formula & symmetry & functional & result \\
\hline
Li4AgCuSb2 & R3m & PBE & second-order elastic constant C$_{13}$ 15.57 GPa; second-order elastic constant C$_{33}$ 120.4 GPa; second-order elastic constant C$_{44}$ 23.11 GPa \\
HfMoN$_2$ & #187 & PBEsol & second-order elastic constant C$_{13}$ 223.9 GPa; second-order elastic constant C$_{33}$ 516.3 GPa; second-order elastic constant C$_{44}$ 112.2 GPa; Voigt-Reuss-Hill Poisson ratio ν$_{VRH}$ 0.317; longitudinal sound velocity v$_l$ (polycrystalline) 6.430 km/s; transverse acoustic velocity v$_T$ in polycrystalline form 3.332 km/s \\
Mg$_2$CdZn$_2$S$_5$ & #160 & PBEsol & second-order elastic constant C$_{13}$ 43.76 GPa; second-order elastic constant C$_{33}$ 114.3 GPa; second-order elastic constant C$_{44}$ 18.43 GPa \\
Cd$_2$HgZnS$_4$ & #156 & PBEsol & second-order elastic constant C$_{13}$ 46.48 GPa; second-order elastic constant C$_{33}$ 112.4 GPa; second-order elastic constant C$_{44}$ 16.21 GPa \\